Simulation summary

Task: estimate the G₀W₀@r2SCAN result for Ba3Mo2O9 (R-3c, rhombohedral).
Answer: calculated Eg,dir − Eg (G0W0, no excitonic effects) 0.04 eV

Q: What does G₀W₀@r2SCAN give for Ag2SiO3 (P212121)?
A: The calculated Eg,dir − Eg (G0W0, no excitonic effects) is 0.00 eV.